DFT results

Task: estimate the PET-OMat-S (machine-learned potential) result for GeMoO5 in Pmn21 (+3% uniaxial strain along [010], other dimensions held).
Answer: E_strain 11.34 meV per atom and σ (uniaxial, tension positive) 8.993 GPa